First-principles data

Within vdW-DF2, a neutral vanadium-on-iron antisite defect (site 2 of 6) in VFe14Ir (Cmmm, #65) (32-atom cell, from the pure elements) (remark: doubtful: it includes the strain energy of another functional's geometry) is found to have a formation energy of -0.39 eV. A neutral tantalum monovacancy (site 1 of 2) in Ta2MoSe4Te2 (P3m1, #156) (36-atom cell) was studied in r2SCAN (remark: doubtful: the cells may differ in a second way, such as a distortion that only some of them made, so their differences needn't come from the stated change), where its density of states within about 0.4 eV of the Fermi level equals 0.514 states/eV per atom.